r2SCAN + harmonic transition-state theory run on N vacancy near the SiO2/GaN interface, polar faces of GaN, 0.7 Å into the GaN from interface 2, the N face, (000-1), of GaN against SiO2, total charge +1, reaction: among the atoms of the N vacancy + H2, a step that breaks Ga-H and Si-H and forms Ga-H and Si-H (remark: one path at one site in one model; a more direct path may be much lower; the products have a lower arrangement; only H's modes are counted, with one too many at the saddle; no tunnelling; not checked against measurements) finished: reverse H/D kinetic isotope effect at 125 °C = 1.1, reverse H/D kinetic isotope effect at 400 °C = 1.0
r2SCAN meta-GGA run on HfZrO4 (HZO) (Pc), La-on-Hf substitution, M_tot = 2 μ_B at q = +1, M_tot = 1 μ_B at q = 0 (remark: the same atoms are lower as another defect; the host also self-traps holes; from an extrapolated curve; such barriers missed their lab check, and real ones can be far lower) finished: ΔE_b for hole capture, q = 0 (classical, from potential energy curves along the configuration coordinate) = 0.17 eV, Marcus barrier height for hole trapping at the defect with charge 0 = 0.18 eV